Simulation summary

CuAl2 (copper dialuminide) (No. 140), I bound to the Al vacancy, I with 4 Cu and 11 Al neighbors, including Al vacancy formation, chemical potentials from gaseous I2 for I and the pure element for Al by PBEsol on rescaled r2SCAN geometries (remark: not checked against measurements) -> heat of solution without zero-point correction 2.02 eV, zero-point-corrected dissolution energy (zero-point term from r²SCAN) 2.04 eV
electron-impact ion-pair formation from gas-phase Pd(OH)2 yielding Pd(OH)⁺ and OH⁻ by CCSD(T)//ωB97X-D3(BJ) (remark: not checked against measurements) -> 0 K thermochemical limit for the reaction 9.73 eV
CuO(N,N'-dimethylacetamidinate) adsorbed on Cu(111), Me-amd: N,N'-dimethylacetamidinate by rev-vdW-DF2 -> intra-adsorbate Cu–O bond length 1.83 Å
gaseous SiCl3(OPh)⁺, doublet, cation of: trichloro(phenoxy)silane by ωB97X-D3(BJ) -> largest ∠Cl–Si–O 107 °